DFT results

ordered NiGe0.5Si0.5 in P21/m | r2SCAN, from the Fermi surface | ⟨ħω_p⟩ 5.28 eV
RbNdSe2 in R-3m | r2SCAN+rVV10 | modulus of rigidity (G) 24 GPa | elastic modulus (E) 59 GPa
SrYCuS3 in Pnma | r2SCAN meta-GGA | calculated density 4.26 g cm⁻³ | E_compound − E_competing phases -52 meV/atom | cohesive energy 5.07 eV per atom
Y4CS3 in Cmmm | r2SCAN+rVV10 | cell volume per atom 20.0 Å3/atom
BiSc3S6 in C2/c | r2SCAN+D4 | calculated bandgap energy 1.93 eV
UFeGa in P-62m, spin-restricted | r2SCAN meta-GGA | cell volume per atom 15.9 Å3/atom
BaPbTi2O6 in Amm2, K atom occupying a Ba lattice site | the study of a defect in DD-RSH-CAM (with r2SCAN's lattice and size correction) | DD-RSH-CAM donor transition level below the conduction band minimum 3.62 eV | DD-RSH-CAM acceptor transition level of the defect relative to the valence band maximum 0.34 eV | distance of the deepest charge transition level from the closer band edge, calculated with DD-RSH-CAM 0.34 eV
NbW4Si10 in I4/mmm | r2SCAN meta-GGA | surface energy of the most stable facet and termination 2.35 J m-2
SrBi2Te4(0001) surface in R-3m | r2SCAN+rVV10 | E_surf 0.15 J m-2
KYSiS4 in P21, gap: HSE06, wavelength: 589, thickness: 500 | an independent-particle absorption spectrum (r2SCAN, shifted to HSE06's gap) | calculated offset of the absorption edge above E_g 0.26 eV | index of refraction at 589 nm 2.19 | Δn at 589 nm 0.098
La4Sb3O4 in I4/mmm, (101) surface | r2SCAN+rVV10 | electron work function 3.18 eV
ordered Hg0.5Cd0.5S in P-4m2 | r2SCAN+rVV10 | calculated density 6.19 g cm⁻³ | E_compound − E_competing phases 26 meV/atom | cohesive energy 2.54 eV per atom
lithium nickel orthosilicate (Li2NiSiO4) in Pmn21 | r2SCAN+U | calculated density 3.42 g cm⁻³ | E_compound − E_competing phases 34 meV/atom
Mg16Sn15GeP32 in I-4 | r2SCANh | net magnetic moment μ 0.00 μB per atom
Ba3Nb5O15 in P4/mbm | r2SCAN meta-GGA | net magnetic moment μ 0.00 μB per atom
InB15As8P8 in C2 | r2SCANh | formation energy -0.19 eV per atom